Calculated properties

La migration by the interstitial mechanism in La5ScZn4 [P4/mmm] (path: the easiest) was studied in r2SCAN on a learned potential's paths, where its diffusion energy barrier equals 0.24 eV.
Within r2SCAN meta-GGA, the (10-10) surface of Zr2Al3C4 [P63/mmc] (ending in Al2C (out of Al4C4) over AlC2 (out of Zr2AlC2), 2 Zr (out of Zr2AlC2), Al2C3 (out of Al4C4) and Zr2AlC2) is found to have a workfunction of 3.15 eV.
A random alloy of Ni0.75Zn0.25CO3 [R-3c] was studied in r2SCAN+U, where its mean magnitude of ms(Ni) inside atomic spheres equals 1.73 Bohr magnetons.
The random-alloy phase of Cd0.357Mg0.643SiAs2 [I-42d] was studied in HSE06 hybrid DFT, where its calculated E_gap equals 1.78 eV.
The (100) surface of Y5Al [P4/mmm] (ending in 3 Y over Y2Al) was studied in r2SCAN meta-GGA, where its workfunction equals 3.07 eV.
O on C's site next to interstitial F in 4H-SiC [P63mc] was studied in HSE06 hybrid DFT (remark: at or just beyond a band edge in HSE06), where its trap level Et − Ev (0/-) equals 3.14 eV and its trap depth Ec − Et (0/-) equals 0.00 eV.
The (010) surface plane of BaNbF7 [P21/m] (top layer F, then F and BaNbF3, from the bulk band edges) was studied in HSE06 hybrid DFT, where its conduction band minimum below the vacuum level equals 3.72 eV.
Within r2SCAN meta-GGA, the (100) surface plane of LaNiBi [F-43m] (top layer LaBi, then Ni, from the bulk band edges) is found to have an ionisation energy of 3.29 eV.
A vacancy of O next to a vacancy of Si in alpha-quartz SiO2 [P3221] was studied in PBE0 (remark: v_O–v_Si(-2) may not be converged), where its trap level Et − Ev (-/2-) equals 4.37 eV.
Within r2SCAN+rVV10, the (10-11) surface plane of BaCaAs2 [P-6m2] (top layer a half layer of As, then Ba) is found to have a workfunction of 3.60 eV.
Within r2SCAN meta-GGA, the (101) surface plane of Sc4TiN5 [I4/mmm] (top layer a half layer of N, then Sc, N, Sc, N and Ti) is found to have a workfunction of 3.08 eV.
Within r2SCAN with HSE06 band edges, K on Cu's site in KBi2CuS4 [Cmc21] (in the growth that favours it most) is found to have a ΔEf(q = +2) with the Fermi energy at the VBM of 2.16 eV, a ΔEf(q = +1) with the Fermi energy at the VBM of 1.96 eV, a ΔEf(q = 0) with the Fermi energy at the VBM of 2.22 eV, a ΔEf(q = -1) with the Fermi energy at the VBM of 3.95 eV and a ΔEf(q = -2) with the Fermi energy at the VBM of 5.26 eV.
The Li_Sr defect in Sr2SmSbO6 [P21/c] (in the growth regime where the defect forms most readily) was studied in r2SCAN with HSE06 band edges, where its ΔEf(q = +1) with the Fermi energy at the VBM equals 2.16 eV, its ΔEf(q = 0) with the Fermi energy at the VBM equals 2.29 eV and its ΔEf(q = -1) with the Fermi energy at the VBM equals 3.38 eV.
NiPt2Se6 [C2/m] was studied in HSE06 hybrid DFT, where its calculated Eg (monolayer) equals 1.14 eV.
The Li_i defect in Sr2(NO3)(OH)3 [P-62m] (equilibrated with the crystal's decomposition phases) was studied in r2SCAN with HSE06 band edges, where its ΔHf (EF = E_VBM + Eg/2) equals 1.22 eV.
Within r2SCAN meta-GGA, the dilute O_C defect in cubic Ti2C is found to have a solution energy at the solubility limit of 0.38 eV and a solute-induced volume change of -2.5 Å³ per solute atom.
Within HSE06 hybrid DFT, the (01-18) surface plane of CuPt-type InGaAs2 (top layer As, then InGaAs, from the bulk band edges) is found to have an ionisation energy of 5.18 eV.
Within HSE06 hybrid DFT, Y on Sn's site next to Y on Sn's site in alpha-SnO [P4/nmm] is found to have a M_tot (q = +2) of 0 Bohr magnetons and a M_tot (q = 0) of 0 Bohr magnetons.
H vacancy in C12H12CdCl2N2O2 [P-1] (site 2i at 0.08 0.91 0.7) was studied in r2SCAN+rVV10 with HSE06 band edges, where its trap level Et − Ev (+/0) equals 2.09 eV, its trap depth Ec − Et (+/0) equals 1.55 eV, its trap level Et − Ev (0/-) equals 2.71 eV and its trap depth Ec − Et (0/-) equals 0.93 eV.
Within r2SCAN+rVV10, the (10-1) surface of Ba2SnTe2Se2 [P21/m] (ending in Ba over Te) is found to have a specific surface energy of 0.31 J/m2.
Within DD-RSH-CAM, O vacancy in Sc4In2O9 [P-3c1] (site 6f at 0.31 0 0.25) (remark: further charges may be stable) is found to have a trap level Et − Ev (2+/+) of 3.89 eV, a trap depth Ec − Et (2+/+) of 2.62 eV, a trap level Et − Ev (+/0) of 4.26 eV, a trap depth Ec − Et (+/0) of 2.25 eV, a trap level Et − Ev (0/2-) of 6.07 eV and a trap depth Ec − Et (0/2-) of 0.44 eV.
Within r2SCAN+rVV10 with HSE06 band edges, the F_S defect in triclinic NbS3 (2i, frac. coords. 0.04 0.13 0.84, growth conditions minimizing the defect's E_form) is found to have a ΔEf(q = +1) with the Fermi energy at the VBM of 0.55 eV, a ΔEf(q = 0) with the Fermi energy at the VBM of 0.98 eV and a ΔEf(q = -1) with the Fermi energy at the VBM of 1.76 eV.
Within r2SCAN meta-GGA, a self-trapped hole in Cu2CdSiTeSe3 [Cm] (remark: no self-trapped carrier was found) is found to have a self-trapping energy of 0.00 eV.
Within HSE06 hybrid DFT, interstitial H in La2Cu2O2TeS [P4mm] is found to have a trap level Et − Ev (+/-) of 0.75 eV and a trap depth Ec − Et (+/-) of 1.56 eV.